Relaxed structures from a DFT study of interstitial O near the interface of Al2O3 on GaN(0001)

They can include metastable forms and reference structures, such as a clean host or a free molecule. Learned potentials proposed many of the starting structures, and made any amorphous part.

A periodic cell (Al52Ga75H4N75O80, charge +2), relaxed in r2SCAN:
286
Lattice="11.4785 0 0 -0.4415 11.47 0 -0.3313 -0.3754 23.6772" pbc="T T T"
N 7.862 5.501 0.046
N 0.767 10.094 0.001
N 8.743 2.472 0.101
N 2.526 4.025 0.07
N 10.956 4.799 0.112
N 6.982 8.548 0.146
N 6.544 0.201 0.201
N 0.333 1.702 0.173
N 4.754 6.271 0.166
N 1.687 7.075 0.237
N 3.908 9.388 0.194
N 10.05 7.836 0.288
N 9.146 10.896 0.271
Ga 5.151 1.497 0.646
Ga 2.502 10.67 0.64
Ga 2.151 2.219 0.674
Ga 10.476 3.026 0.747
Ga 7.353 3.741 0.657
Ga 4.31 4.474 0.739
Ga 5.711 9.854 0.739
Ga 8.306 0.752 0.826
Ga 1.223 5.257 0.785
Ga 9.579 6.007 0.786
Ga 6.558 6.745 0.75
Ga 3.482 7.571 0.775
Ga 0.346 8.366 0.809
Ga 10.955 11.356 0.764
Ga 8.706 9.092 0.86
N 2.46 10.691 2.602
N 5.175 1.44 2.657
N 2.1 2.232 2.657
N 10.503 2.992 2.708
N 7.391 3.732 2.671
N 4.307 4.51 2.716
N 1.238 5.299 2.741
N 9.614 6.02 2.747
N 6.531 6.786 2.746
N 3.454 7.616 2.744
N 5.707 9.874 2.715
N 10.931 11.397 2.716
N 8.287 0.709 2.762
N 0.363 8.339 2.757
N 8.741 9.094 2.808
Ga 3.868 9.481 3.012
Ga 6.516 0.209 3.337
Ga 3.409 0.963 3.308
Ga 0.345 1.715 3.337
Ga 8.733 2.499 3.349
Ga 5.637 3.219 3.316
Ga 2.544 3.997 3.345
Ga 7.853 5.487 3.344
Ga 4.754 6.292 3.347
Ga 6.981 8.557 3.281
Ga 10.953 4.762 3.372
Ga 1.695 7.076 3.388
Ga 10.079 7.794 3.37
Ga 0.755 10.129 3.365
Ga 9.171 10.903 3.372
N 3.594 9.788 4.954
N 6.543 0.153 5.298
N 3.385 0.962 5.284
N 0.33 1.698 5.306
N 8.747 2.472 5.313
N 5.65 3.173 5.286
N 2.537 3.995 5.314
N 10.948 4.747 5.332
N 7.863 5.497 5.305
N 4.785 6.24 5.317
N 10.099 7.77 5.328
O 7.13 8.517 5.324
N 0.637 10.113 5.318
N 9.135 10.873 5.331
N 1.696 7.049 5.354
N 4.306 8.969 5.599
Ga 5.168 1.401 5.947
Ga 4.323 4.424 5.932
Ga 11.316 -0.048 5.999
Ga 8.299 0.714 5.969
Ga 2.069 2.236 5.98
Ga 10.505 2.971 5.982
Ga 7.407 3.709 5.955
Ga 1.21 5.25 6
Ga 9.623 6 5.978
Ga 6.538 6.681 5.981
Ga 0.364 8.308 6.005
Ga 8.914 9.089 6.005
Ga 5.948 9.886 6.018
Ga 2.273 10.769 5.995
Ga 3.412 7.317 6.141
N -0.082 -0.109 7.948
N 8.293 0.654 7.912
N 5.173 1.412 7.884
N 2.093 2.181 7.933
N 10.517 2.935 7.939
N 7.413 3.718 7.9
N 4.319 4.478 7.871
N 9.61 6.002 7.921
N 6.546 6.796 7.89
N 8.775 9.07 7.92
N 5.675 9.845 7.9
N 2.522 10.595 7.888
N 1.213 5.237 7.966
N 3.413 7.49 8.02
N 0.352 8.289 7.95
Ga 5.638 3.199 8.514
Ga 3.861 9.326 8.52
Ga 6.52 0.199 8.577
Ga 3.419 0.911 8.589
Ga 0.344 1.656 8.647
Ga 8.742 2.437 8.559
Ga 2.571 3.957 8.563
Ga 10.904 4.723 8.602
Ga 7.857 5.496 8.58
Ga 4.792 6.239 8.556
Ga 1.645 7.017 8.649
Ga 10.076 7.757 8.616
Ga 7.008 8.571 8.56
Ga 0.773 10.059 8.639
Ga 9.193 10.871 8.605
N 5.635 3.228 10.431
N 6.49 0.226 10.501
N 3.399 0.902 10.53
N 8.743 2.428 10.487
N 2.605 3.955 10.514
N 7.821 5.511 10.528
N 4.799 6.288 10.451
N 6.995 8.64 10.464
N 3.859 9.359 10.453
N 9.218 10.867 10.534
N 0.346 1.617 10.63
N 10.878 4.723 10.565
N 1.692 7.008 10.602
N 10.072 7.735 10.553
N 0.801 10 10.585
Ga 1.226 5.189 11.036
Ga 7.395 3.694 11.063
Ga 4.381 4.523 11.1
Ga 6.523 6.839 11.115
Ga 3.497 7.571 11.095
Ga 8.78 9.093 11.122
Ga 5.631 9.903 11.073
Ga 8.28 0.648 11.198
Ga 5.147 1.497 11.175
Ga 2.125 2.189 11.218
Ga 10.476 2.908 11.166
Ga 2.542 10.59 11.214
Ga 9.541 6 11.301
Ga 0.337 8.222 11.293
Ga -0.508 11.257 11.319
H 8.293 0.573 12.727
O 4.789 1.921 12.939
O 7.319 3.348 12.876
O 4.788 4.769 12.926
O 1.106 5.014 12.855
O 6.597 7.388 12.856
O 3.898 7.51 12.888
O 9.082 8.957 12.937
O 5.326 10.003 12.875
O 1.834 2.437 13.046
O 10.394 2.994 13.089
O 9.039 6.123 13.141
O -0.246 10.701 13.102
O 2.554 10.822 13.081
O 0.226 7.841 13.178
Al 8.152 7.67 13.695
Al 5.606 3.289 13.757
Al 0.509 3.58 13.808
Al 5.3 8.397 13.823
Al 8.725 2.898 13.904
Al 4.046 6.069 13.92
Al 4.157 10.916 13.948
Al 0.849 6.37 13.958
Al 10.575 9.196 14.098
Al 1.137 11.126 14.318
Al 2.845 2.384 14.527
O 8.663 1.321 14.75
O -0.281 5.223 14.838
O 2.447 6.191 14.757
Al 9.351 5.729 14.924
O 6.967 8.633 14.864
O 5.551 0.477 15.013
O 4.127 3.574 14.991
O 4.251 9.434 14.973
O 5.088 6.866 15.07
O 9.647 7.622 15.105
O 3.067 0.719 15.198
O 0.432 0.771 15.198
O 6.668 2.975 15.224
O 8.982 4.017 15.194
O 0.711 9.605 15.232
O 9.446 10.245 15.232
Al 10.155 0.502 15.384
O 1.371 3.133 15.361
Al 7.037 1.173 15.599
O 7.54 5.952 15.651
Al 7.959 9.651 15.957
Al 6.507 7.324 16.135
Al 7.462 4.229 16.287
Al 4.514 0.845 16.501
Al 2.443 6.506 16.501
Al 0.629 1.989 16.647
Al -0.139 5.093 16.644
O 7.26 11.105 16.575
Al 4.336 3.961 16.717
Al 4.08 9.174 16.662
O 10.328 1.474 16.841
O 0.752 6.552 16.857
O 2.61 8.223 16.855
Al 0.976 9.064 16.889
O 9.743 5.833 16.973
Al 9.617 7.616 17.024
O 7.97 8.276 17.093
O 6.149 1.455 17.211
O 3.806 2.366 17.271
O 5.914 4.536 17.349
O 3.22 5.213 17.413
O 5.334 8.069 17.353
O 10.763 8.905 17.439
O 0.028 3.586 17.517
O 3.982 10.764 17.467
O 8.497 3.833 17.778
Al 9.539 2.465 18.035
Al 7.138 0.38 18.089
O 1.516 1.41 18.133
O 1.556 9.852 18.47
Al 9.058 5.368 18.702
O 8.486 1.197 18.771
Al 3.28 2.322 18.954
O 9.694 7.23 19.018
Al 5.071 7.684 19.06
Al 10.261 9.309 19.114
Al 1.526 -0.024 19.197
Al 5.887 4.644 19.171
O 5.902 10.803 19.259
O -0.635 11.026 19.302
Al 0.309 3.474 19.385
O 2.136 3.686 19.37
Al 2.923 5.33 19.367
O 4.645 6.018 19.424
O 1.663 6.651 19.446
O 3.75 8.819 19.447
O 8.676 10.132 19.369
Al 4.092 10.661 19.358
O 10.558 2.208 19.5
O 10.697 4.963 19.476
O 3.396 0.612 19.609
Al 1.944 8.452 19.646
Al 9.861 0.509 19.678
O 4.808 3.28 19.656
O 7.522 5.215 19.702
Al -0.198 6.676 19.823
O 6.498 8.093 19.939
Al 7.105 9.691 19.861
O 0.112 8.517 20.085
O 1.577 -0.277 21.127
O 0.531 3.616 21.316
O 3.033 5.161 21.304
O 3.981 10.636 21.331
O 9.322 0.638 21.414
O 6.723 2.084 21.351
O 3.41 2.307 21.547
Al 5.233 2.949 21.524
O 5.801 4.773 21.544
O 2.036 8.651 21.476
Al 3.165 0.478 21.636
O 8.955 3.865 21.579
Al 7.596 5.131 21.628
O 10.797 6.331 21.568
O 7.224 9.761 21.638
O 8.023 6.914 21.727
O 10.007 9.262 21.732
Al 0.459 9.592 21.727
Al 2.233 3.657 21.844
O 4.834 7.65 21.76
Al 8.345 2.14 21.883
Al 10.606 4.528 21.892
Al 6.636 8.063 21.866
Al 4.477 5.902 21.966
Al 3.665 9.012 21.988
Al 9.628 7.529 22.131
Al 8.752 10.481 22.121
H -0.02 1.312 22.828
H 6.249 -0.177 22.855
H 1.347 6.722 22.893
N 3.087 0.545 23.618
N 5.258 2.875 23.657

A periodic cell (Al52Ga75H4N75O80, charge +2, net moment 2 μB), relaxed in r2SCAN:
286
Lattice="11.4785 0 0 -0.4415 11.47 0 -0.3313 -0.3754 23.6772" pbc="T T T"
N 7.855 5.496 0.045
N 0.759 10.09 -0.001
N 8.732 2.461 0.103
N 2.519 4.017 0.063
N 10.943 4.79 0.108
N 6.532 0.184 0.212
N 0.324 1.694 0.172
N 4.752 6.256 0.153
N 1.667 7.064 0.225
N 6.966 8.548 0.155
N 3.892 9.373 0.195
N 10.038 7.835 0.293
N 9.137 10.89 0.277
Ga 5.146 1.489 0.644
Ga 2.494 10.668 0.638
Ga 2.143 2.212 0.668
Ga 10.465 3.017 0.746
Ga 7.346 3.736 0.656
Ga 4.304 4.46 0.728
Ga 6.55 6.74 0.75
Ga 8.292 0.742 0.832
Ga 1.212 5.244 0.776
Ga 9.572 6.003 0.786
Ga 3.468 7.544 0.751
Ga 0.337 8.363 0.807
Ga 5.685 9.841 0.761
Ga 10.947 11.349 0.768
Ga 8.689 9.088 0.869
N 2.459 10.693 2.594
N 5.173 1.432 2.655
N 2.091 2.225 2.651
N 10.492 2.981 2.706
N 7.389 3.729 2.671
N 4.303 4.486 2.703
N 1.222 5.279 2.731
N 9.61 6.019 2.747
N 6.525 6.782 2.746
N 3.433 7.554 2.715
N 5.645 9.855 2.742
N 10.924 11.39 2.721
N 8.269 0.695 2.77
N 0.356 8.34 2.757
N 8.715 9.09 2.82
Ga 3.797 9.407 3.004
Ga 6.495 0.189 3.345
Ga 3.406 0.966 3.303
Ga 0.34 1.71 3.336
Ga 5.637 3.207 3.313
Ga 2.538 3.989 3.338
Ga 7.85 5.486 3.344
Ga 4.754 6.26 3.333
Ga 6.949 8.559 3.3
Ga 8.723 2.489 3.35
Ga 10.941 4.752 3.368
Ga 1.673 7.052 3.373
Ga 10.067 7.795 3.37
Ga 0.761 10.132 3.365
Ga 9.163 10.898 3.377
N 3.514 9.681 4.948
N 6.533 0.147 5.311
N 3.397 1.007 5.28
N 0.335 1.7 5.305
N 8.748 2.469 5.314
N 5.668 3.167 5.283
N 2.539 4.005 5.308
N 10.946 4.746 5.329
N 7.873 5.506 5.304
N 4.808 6.184 5.298
N 1.692 7.04 5.336
N 10.101 7.787 5.33
O 7.075 8.546 5.349
N 0.701 10.127 5.323
N 9.149 10.875 5.337
N 4.326 8.943 5.583
Ga 4.334 4.402 5.928
Ga 11.339 -0.051 5.997
Ga 8.302 0.711 5.974
Ga 5.179 1.417 5.958
Ga 2.073 2.253 5.976
Ga 10.507 2.97 5.981
Ga 7.416 3.716 5.955
Ga 1.208 5.248 5.994
Ga 9.631 6.01 5.977
Ga 6.539 6.681 5.981
Ga 0.382 8.322 5.997
Ga 8.898 9.094 6.008
Ga 2.33 10.831 6.012
Ga 3.434 7.259 6.073
Ga 5.905 9.921 6.106
N -0.068 -0.102 7.946
N 8.305 0.665 7.918
N 5.188 1.424 7.897
N 2.103 2.191 7.932
N 10.528 2.945 7.937
N 7.424 3.73 7.9
N 4.327 4.487 7.869
N 9.621 6.012 7.92
N 6.556 6.809 7.889
N 0.366 8.303 7.942
N 8.784 9.078 7.923
N 2.545 10.616 7.899
N 1.225 5.25 7.959
N 3.435 7.517 7.957
N 5.699 9.872 7.972
Ga 5.649 3.214 8.52
Ga 4.799 6.255 8.541
Ga 3.879 9.34 8.528
Ga 6.538 0.223 8.613
Ga 3.434 0.931 8.603
Ga 0.355 1.664 8.645
Ga 8.754 2.449 8.56
Ga 2.58 3.968 8.561
Ga 10.915 4.734 8.599
Ga 7.867 5.507 8.579
Ga 1.667 7.033 8.625
Ga 10.091 7.768 8.612
Ga 7.025 8.58 8.58
Ga 0.79 10.071 8.635
Ga 9.206 10.88 8.605
N 5.644 3.239 10.435
N 4.804 6.302 10.437
N 6.503 0.245 10.535
N 3.41 0.914 10.54
N 8.754 2.44 10.487
N 2.613 3.965 10.511
N 7.829 5.521 10.527
N 7.01 8.645 10.481
N 3.869 9.365 10.459
N 9.228 10.874 10.535
N 0.355 1.626 10.628
N 10.888 4.734 10.562
N 1.707 7.019 10.582
N 10.085 7.744 10.55
N 0.813 10.01 10.581
Ga 1.236 5.202 11.029
Ga 7.404 3.704 11.065
Ga 4.388 4.537 11.095
Ga 6.529 6.845 11.117
Ga 3.506 7.579 11.099
Ga 8.794 9.1 11.125
Ga 5.644 9.911 11.08
Ga 8.3 0.662 11.209
Ga 5.153 1.514 11.193
Ga 2.132 2.201 11.218
Ga 10.487 2.919 11.164
Ga 2.552 10.598 11.217
Ga 9.551 6.01 11.299
Ga 0.351 8.23 11.285
Ga -0.497 11.265 11.317
H 8.349 0.593 12.737
O 1.112 5.025 12.85
O 4.774 1.95 12.95
O 7.324 3.35 12.878
O 4.798 4.783 12.92
O 6.599 7.381 12.861
O 3.899 7.508 12.891
O 9.088 8.958 12.94
O 5.332 9.997 12.882
O 1.837 2.447 13.043
O 10.401 3.001 13.087
O 9.046 6.126 13.139
O -0.239 10.705 13.1
O 2.561 10.824 13.085
O 0.234 7.847 13.171
Al 8.156 7.671 13.696
Al 5.61 3.309 13.76
Al 0.516 3.588 13.807
Al 5.305 8.39 13.827
Al 8.733 2.899 13.902
Al 4.045 6.067 13.926
Al 0.851 6.376 13.956
Al 4.162 10.902 13.953
Al 10.58 9.202 14.096
Al 1.141 11.133 14.32
Al 2.858 2.393 14.519
O 8.663 1.326 14.757
O -0.277 5.224 14.835
O 2.446 6.195 14.76
Al 9.354 5.73 14.922
O 6.97 8.632 14.865
O 5.549 0.477 15.008
O 4.125 3.602 14.99
O 4.254 9.427 14.978
O 5.089 6.863 15.073
O 9.651 7.621 15.105
O 3.065 0.728 15.199
O 0.43 0.776 15.195
O 6.662 2.98 15.228
O 8.982 4.017 15.192
O 0.713 9.611 15.232
O 9.448 10.247 15.232
Al 10.155 0.504 15.386
O 1.377 3.137 15.359
Al 7.034 1.176 15.599
O 7.542 5.952 15.65
Al 7.961 9.65 15.957
Al 6.509 7.324 16.138
Al 7.463 4.23 16.288
Al 4.511 0.846 16.499
Al 2.44 6.508 16.504
Al 0.633 1.992 16.643
Al -0.139 5.091 16.641
O 7.257 11.103 16.573
Al 4.337 3.969 16.72
Al 4.08 9.171 16.668
O 10.331 1.472 16.844
O 0.75 6.552 16.858
O 2.607 8.224 16.857
Al 0.975 9.068 16.889
O 9.743 5.83 16.971
Al 9.619 7.614 17.023
O 7.971 8.276 17.092
O 6.147 1.453 17.21
O 3.806 2.371 17.265
O 5.915 4.541 17.354
O 3.218 5.217 17.418
O 5.335 8.066 17.357
O 10.761 8.905 17.438
O 0.029 3.586 17.516
O 3.98 10.764 17.465
O 8.497 3.831 17.777
Al 9.538 2.462 18.035
Al 7.135 0.377 18.088
O 1.518 1.41 18.132
O 1.553 9.852 18.471
Al 9.056 5.367 18.7
O 8.483 1.194 18.77
Al 3.273 2.319 18.948
O 9.691 7.228 19.015
Al 5.068 7.682 19.063
Al 10.256 9.309 19.113
Al 1.522 -0.024 19.197
Al 5.885 4.642 19.176
O 5.899 10.801 19.259
O -0.639 11.025 19.299
Al 0.305 3.473 19.384
O 2.132 3.684 19.369
Al 2.917 5.329 19.367
O 4.641 6.017 19.433
O 1.657 6.649 19.448
O 3.746 8.817 19.444
O 8.672 10.13 19.37
Al 4.088 10.659 19.358
O 10.555 2.205 19.5
O 10.692 4.961 19.478
O 3.393 0.609 19.607
Al 1.939 8.451 19.646
Al 9.857 0.507 19.68
O 4.803 3.276 19.652
O 7.522 5.215 19.702
Al -0.204 6.675 19.825
O 6.494 8.092 19.943
Al 7.101 9.69 19.865
O 0.105 8.517 20.085
O 1.571 -0.279 21.126
O 6.716 2.071 21.345
O 0.524 3.614 21.314
O 3.027 5.157 21.3
O 3.976 10.63 21.332
O 9.319 0.634 21.416
O 3.406 2.303 21.543
Al 5.229 2.939 21.518
O 5.8 4.763 21.535
O 2.029 8.649 21.474
Al 3.161 0.474 21.634
O 8.945 3.857 21.578
Al 7.592 5.128 21.627
O 10.785 6.329 21.57
O 7.217 9.76 21.642
O 8.012 6.913 21.734
O 10 9.26 21.734
Al 0.452 9.59 21.727
Al 2.228 3.652 21.837
O 4.827 7.647 21.759
Al 8.336 2.132 21.883
Al 10.596 4.522 21.888
Al 6.627 8.065 21.872
Al 4.476 5.895 21.954
Al 3.657 9.008 21.99
Al 9.617 7.528 22.135
Al 8.746 10.478 22.127
H -0.031 1.301 22.827
H 6.24 -0.206 22.866
H 1.315 6.711 22.881
N 3.081 0.54 23.612
N 5.256 2.864 23.65

A periodic cell (Al52Ga75H4N75O80, charge +2, net moment 2 μB), relaxed in r2SCAN:
286
Lattice="11.4785 0 0 -0.4415 11.47 0 -0.3313 -0.3754 23.6772" pbc="T T T"
N 7.867 5.5 0.039
N 0.795 10.089 0.023
N 8.752 2.472 0.095
N 2.532 4.01 0.072
N 10.957 4.792 0.105
N 4.763 6.258 0.147
N 6.999 8.541 0.125
N 6.561 0.213 0.172
N 0.345 1.693 0.178
N 1.683 7.061 0.225
N 3.923 9.372 0.187
N 10.06 7.832 0.286
N 9.164 10.893 0.272
Ga 5.163 1.495 0.646
Ga 2.164 2.203 0.684
Ga 10.485 3.018 0.742
Ga 7.36 3.74 0.652
Ga 4.316 4.467 0.731
Ga 6.561 6.746 0.739
Ga 3.482 7.548 0.746
Ga 5.734 9.863 0.692
Ga 2.534 10.648 0.683
Ga 8.321 0.751 0.816
Ga 1.225 5.241 0.776
Ga 9.584 6.003 0.782
Ga 0.354 8.36 0.814
Ga 10.974 11.346 0.774
Ga 8.714 9.089 0.855
N 5.749 9.898 2.639
N 5.187 1.443 2.655
N 2.12 2.201 2.668
N 10.514 2.979 2.703
N 7.397 3.737 2.668
N 4.309 4.499 2.71
N 1.231 5.267 2.728
N 9.614 6.018 2.744
N 6.526 6.796 2.738
N 3.437 7.56 2.71
N 2.542 10.629 2.678
N 10.966 11.379 2.727
N 8.312 0.714 2.751
N 0.366 8.334 2.762
N 8.749 9.096 2.805
Ga 3.944 9.379 3.003
Ga 6.538 0.22 3.314
Ga 3.435 0.936 3.326
Ga 0.357 1.705 3.342
Ga 8.741 2.505 3.345
Ga 5.642 3.221 3.312
Ga 2.547 3.979 3.341
Ga 7.847 5.498 3.339
Ga 4.751 6.279 3.334
Ga 6.983 8.574 3.264
Ga 10.945 4.751 3.367
Ga 1.673 7.042 3.371
Ga 10.076 7.794 3.369
Ga 0.797 10.113 3.387
Ga 9.19 10.903 3.367
N 4.389 9.425 4.935
N 6.573 0.241 5.279
N 3.41 0.92 5.304
N 0.336 1.697 5.311
N 8.745 2.499 5.308
N 5.638 3.211 5.283
N 2.53 3.984 5.311
N 10.908 4.737 5.326
N 7.831 5.531 5.301
N 4.74 6.296 5.308
N 1.588 6.975 5.329
N 10.059 7.79 5.327
O 7.049 8.579 5.322
N 0.686 10.112 5.34
N 9.144 10.887 5.327
N 3.361 9.198 5.639
Ga 4.31 4.458 5.927
Ga 11.331 -0.054 5.999
Ga 8.319 0.744 5.967
Ga 5.176 1.444 5.953
Ga 2.087 2.219 5.978
Ga 10.501 2.967 5.985
Ga 7.399 3.735 5.95
Ga 1.167 5.205 5.997
Ga 9.599 6.012 5.972
Ga 6.5 6.722 5.973
Ga 0.335 8.305 6
Ga 8.87 9.11 6
Ga 5.888 9.997 6.006
Ga 3.295 7.289 6.085
Ga 2.297 10.782 6.1
N 8.28 0.671 7.91
N 5.162 1.438 7.891
N 2.085 2.198 7.935
N 10.507 2.945 7.941
N 7.404 3.738 7.896
N 4.306 4.502 7.866
N 9.596 6.016 7.916
N 6.529 6.819 7.883
N 0.335 8.307 7.948
N 8.751 9.088 7.914
N 5.632 9.867 7.87
N -0.097 -0.097 7.95
N 1.197 5.247 7.963
N 3.399 7.519 7.968
N 2.487 10.65 7.987
Ga 5.629 3.226 8.515
Ga 4.771 6.269 8.536
Ga 6.977 8.602 8.543
Ga 3.833 9.35 8.523
Ga 6.504 0.216 8.576
Ga 3.413 0.954 8.627
Ga 0.336 1.668 8.649
Ga 8.729 2.454 8.559
Ga 2.559 3.975 8.56
Ga 10.887 4.736 8.601
Ga 7.84 5.519 8.573
Ga 1.63 7.033 8.634
Ga 10.055 7.773 8.609
Ga 9.177 10.888 8.603
Ga 0.742 10.075 8.666
N 5.625 3.247 10.432
N 4.782 6.309 10.434
N 6.477 0.241 10.501
N 8.731 2.445 10.486
N 2.594 3.971 10.511
N 7.806 5.531 10.521
N 10.057 7.75 10.547
N 6.978 8.662 10.45
N 3.847 9.37 10.456
N 9.205 10.882 10.534
N 3.393 0.927 10.559
N 0.337 1.631 10.634
N 10.865 4.739 10.564
N 1.681 7.023 10.588
N 0.782 10.011 10.604
Ga 1.214 5.205 11.03
Ga 7.385 3.715 11.063
Ga 4.37 4.544 11.094
Ga 6.507 6.861 11.101
Ga 3.483 7.585 11.097
Ga 8.764 9.107 11.116
Ga 5.618 9.918 11.073
Ga 8.268 0.665 11.196
Ga 5.143 1.518 11.188
Ga 2.113 2.21 11.227
Ga 10.466 2.923 11.165
Ga 2.53 10.605 11.216
Ga 9.526 6.015 11.296
Ga 0.322 8.232 11.291
Ga -0.524 11.272 11.329
H 8.282 0.592 12.725
O 6.587 7.403 12.844
O 7.316 3.367 12.877
O 4.781 4.783 12.92
O 1.101 5.028 12.85
O 3.884 7.516 12.888
O 9.074 8.965 12.932
O 5.316 10.011 12.876
O 4.79 1.937 12.95
O 1.829 2.454 13.054
O 10.39 3.004 13.088
O 9.029 6.133 13.138
O -0.26 10.715 13.11
O 2.546 10.829 13.085
O 0.218 7.85 13.176
Al 8.143 7.678 13.688
Al 5.604 3.308 13.758
Al 0.504 3.594 13.811
Al 5.292 8.402 13.821
Al 8.721 2.906 13.902
Al 4.035 6.075 13.922
Al 0.843 6.38 13.956
Al 4.149 10.92 13.952
Al 10.566 9.204 14.097
Al 1.132 11.136 14.318
Al 2.843 2.398 14.534
O 8.662 1.328 14.75
O -0.286 5.23 14.834
O 2.437 6.199 14.762
Al 9.344 5.738 14.922
O 6.963 8.636 14.863
O 5.549 0.477 15.015
O 4.123 3.597 14.991
O 4.243 9.436 14.974
O 5.084 6.871 15.064
O 9.645 7.628 15.104
O 3.065 0.73 15.198
O 0.429 0.781 15.197
O 6.664 2.981 15.225
O 8.98 4.022 15.193
O 0.711 9.616 15.232
O 9.443 10.249 15.232
Al 10.152 0.506 15.382
O 1.366 3.145 15.367
Al 7.035 1.177 15.599
O 7.533 5.953 15.647
Al 7.957 9.652 15.957
Al 6.503 7.326 16.132
Al 7.463 4.231 16.29
Al 4.514 0.846 16.501
Al 2.432 6.503 16.509
Al 0.626 1.988 16.648
Al -0.149 5.082 16.639
O 7.26 11.108 16.574
Al 4.34 3.968 16.72
Al 4.075 9.171 16.663
O 10.327 1.463 16.847
O 0.748 6.531 16.877
O 2.6 8.223 16.856
Al 0.979 9.086 16.889
O 9.736 5.833 16.967
Al 9.618 7.618 17.026
O 7.969 8.278 17.092
O 6.149 1.457 17.212
O 3.808 2.371 17.265
O 5.918 4.538 17.356
O 3.226 5.218 17.418
O 5.329 8.065 17.352
O 10.767 8.907 17.436
O 0.011 3.577 17.517
O 3.983 10.764 17.466
O 8.499 3.831 17.777
Al 9.545 2.465 18.036
Al 7.141 0.384 18.09
O 1.52 1.411 18.133
O 1.561 9.858 18.472
Al 9.061 5.368 18.699
O 8.488 1.198 18.775
Al 3.277 2.318 18.947
O 9.7 7.228 19.012
Al 5.073 7.681 19.061
Al 10.273 9.313 19.113
Al 1.534 -0.02 19.204
Al 5.89 4.639 19.179
O 5.907 10.801 19.257
O -0.626 11.029 19.305
Al 0.311 3.471 19.385
O 2.136 3.683 19.362
Al 2.925 5.326 19.367
O 4.648 6.016 19.434
O 1.671 6.648 19.45
O 3.753 8.818 19.446
O 8.687 10.13 19.364
Al 4.096 10.661 19.358
O 10.561 2.205 19.503
O 10.7 4.96 19.475
O 3.397 0.609 19.608
Al 1.946 8.45 19.644
Al 9.866 0.508 19.677
O 4.806 3.273 19.656
O 7.528 5.214 19.698
Al -0.191 6.674 19.816
O 6.507 8.091 19.93
Al 7.115 9.69 19.854
O 0.118 8.514 20.081
O 1.583 -0.279 21.137
O 6.728 2.073 21.347
O 0.537 3.611 21.315
O 3.039 5.147 21.302
O 3.986 10.631 21.33
O 9.33 0.634 21.414
Al 5.238 2.939 21.521
O 5.812 4.763 21.531
O 2.041 8.646 21.474
Al 3.17 0.468 21.649
O 3.415 2.294 21.556
O 8.96 3.86 21.571
Al 7.606 5.127 21.621
O 10.809 6.328 21.564
O 7.243 9.753 21.63
O 8.04 6.908 21.715
O 4.844 7.645 21.749
O 10.029 9.261 21.742
Al 0.474 9.59 21.741
Al 2.238 3.645 21.847
Al 8.351 2.136 21.876
Al 10.61 4.524 21.885
Al 4.488 5.894 21.947
Al 6.652 8.056 21.852
Al 3.672 9.005 21.982
Al 9.642 7.525 22.13
Al 8.767 10.477 22.121
H 6.266 -0.135 22.827
H -0.004 1.298 22.833
H 1.323 6.707 22.882
N 3.098 0.524 23.637
N 5.267 2.871 23.651
